- Si (Fd-3m), ordered alloy with Pb on 1 of 16 Si sites, neutral Si15Pb cell of symmetry F-43m, in tension along [111], other stresses relaxed: r²SCAN smallest silicon–silicon separation at maximum stress between atoms that were neighbours at zero strain 2.37 Å, length of the longest original Si–Si bond at the stress maximum 2.88 Å, d_min(Si–Pb) at peak stress (neighbor pairs of the unstrained lattice) 2.64 Å, length of the longest original Si–Pb bond at the stress maximum 2.80 Å
- the (110) twin boundary in C54 TiSi2, with a the shortest axis and c the longest: r²SCAN (remark: a lower structure may exist) min. Si-Si interatomic distance, d_min 2.33 Å, minimum Si–Ti separation 2.53 Å, min. Ti-Ti interatomic distance, d_min 3.12 Å